Calculated properties

When o-ZrO2 (Pca2_1) anion-codoped with N (1.56% of the anion sites) and H (1.56% of the anion sites) (zero stress, Zr32O62NH supercell, homogeneous switching with the polar and spacer layers exchanging roles) is calculated with r²SCAN (remark: not checked against measurements), the energy barrier for polarization reversal is 46.7 meV per formula unit, the E_reversed − E_initial (dopants fixed in place) is 17.5 meV per formula unit and the ferroelectric polarization Ps along c, half of the total reversal 2P_s is 51.1 μC/cm2.

We ran PBEsol on Y-doped wurtzite AlN with Y on 8.33% of cation sites ((0001)-oriented film at +2% biaxial strain, single Al44Y4N48 special quasirandom structure, lowest unconstrained polarization-switching path found for 48 formula units) (remark: not checked against measurements) and found that its energy barrier for polarization reversal is 63.2 meV per formula unit.